When a Rb$_{2}$PdC$_{2}$(11$\bar{2}$0) slab in P$\bar{3}$m1 (10.9 Å film) is calculated with PBE, the electron affinity is 1.34 eV.

We ran LDA on a two-dimensional structure of InAl$_{2}$GaSe$_{6}$ in Cm (2 layers) (remark: doubtful) and found that its electron affinity is 5.58 eV.

When a two-dimensional structure of W$_{2}$SSe$_{3}$ in Pmn2$_{1}$ (3 layers) is calculated with PBE+D3(BJ), the cleavage energy is 0.61 J/m2.

When a two-dimensional structure of BN (under +1.6% of biaxial strain in its plane) is calculated with HSE06@PBE, the ionization energy is 6.68 eV.